Crystal  Symmetry  Case  Method  Result
Mg₂HfPt₃  P-3m1  neutral platinum antisite on the hafnium site, 36-atom supercell  PBEsol  density of states within about 0.4 eV of the Fermi level 0.449 states/eV per atom
ScIr₂In  P4/mmm  neutral vacancy on the iridium sublattice, 32-atom supercell  r²SCAN+SOC  density of states within about 0.4 eV of the Fermi level 0.288 states/eV per atom
AgPdAu₂Sn₁₆  P2  -  rMS-RPBEl  density of states within about 0.4 eV of the Fermi level 0.411 states/eV per atom
Co4V2SiGe3  Amm2  -  r²SCAN+rVV10  density of states within about 0.4 eV of the Fermi level 0.851 states/eV per atom; spin polarisation near the Fermi level 2.05 %; largest spin moment on one atom 2.248 μB
SrAu₈Ag₃  Cm  -  HSE06  density of states within about 0.4 eV of the Fermi level 0.239 states/eV per atom
PtNi₄CuAl₆  P4mm  neutral vacancy on the nickel sublattice (site 1 of 4), 24-atom supercell  r2SCAN  density of states within about 0.4 eV of the Fermi level 0.344 states/eV per atom
cubic BaMoO₃  -  sodium-on-barium substitution, dopant: Na, 7.14%  PBEsol  density of states within about 0.4 eV of the Fermi level 0.378 states/eV per atom
Ni₄Ag₃In₃  P-3m1  lead-on-indium substitution (11-fold site), site fraction 1/9  LDA  density of states within about 0.4 eV of the Fermi level 0.595 states/eV per atom
Hf₃Zn₃N  Fd-3m  -  AM05  density of states within about 0.4 eV of the Fermi level 0.592 states/eV per atom
MoIr3  P63/mmc  Ni substituting for Ir, 1 in 18  HSE12s  density of states within about 0.4 eV of the Fermi level 0.525 states/eV per atom
TiNiP  Pnma  -  HISS  density of states within about 0.4 eV of the Fermi level 0.397 states/eV per atom
Si₄C  Imm2  -  LDA  density of states within about 0.4 eV of the Fermi level 0.080 states/eV per atom
V₉Te₈  P1  -  LDA  density of states within about 0.4 eV of the Fermi level 0.723 states/eV per atom
Pd₆Ge₂S  P-62m  -  AM05  density of states within about 0.4 eV of the Fermi level 0.370 states/eV per atom
Ca₃Ag₈Ga  Cm  -  OFR2  density of states within about 0.4 eV of the Fermi level 0.434 states/eV per atom
BaCaCuAl  R3m  neutral Ca-on-Ba antisite, 28-atom cell  rev-vdW-DF2  density of states within about 0.4 eV of the Fermi level 0.909 states/eV per atom